[r2SCAN] MnNiAl₂ (space group P4/mmm), (101) face: workfunction = 4.3 eV
[r2SCAN] Ba₃SiO₅ (tribarium silicate) (space group I4/mcm), (112) face: specific surface energy = 0.8 J/m2
[r2SCAN] Y₁₂Co₅Bi (space group Immm), (101) face: specific surface energy = 1.2 J/m2
[HSE06] GdV2O4 (space group Pnma): modulus of volume elasticity = 186.2 GPa, HSE06 shear modulus G = 99 GPa, HSE06 Young's modulus = 252 GPa
[r2SCAN] oP10-iron tetraboride, (101) face: workfunction = 4.8 eV
[r2SCAN] Mn₂Ga₃ (space group P-3m1), (02-21) face: specific surface energy = 1.2 J/m2
[r2SCAN+rVV10] BaSe3 (space group P-421m): incompressibility = 37 GPa
[r2SCAN+U] Gd₂Ni₂O₅ (space group P4/mmm): magnetic moment per atom = 0.0 μB per atom
[r2SCAN] ZrFe4As2 (space group P42/mnm): E_f = -0.3 eV/atom
[r2SCAN] Y3Pt (space group Pnma), (031) surface: specific surface energy = 1.1 J/m2
[r2SCAN] Ca₃Ga₂O₆ (space group I4/mmm), (101) face: ionization energy = 5.4 eV
[r2SCAN] Ti₄ZnGa₅ (space group P4/m): volume = 15 Å³ per atom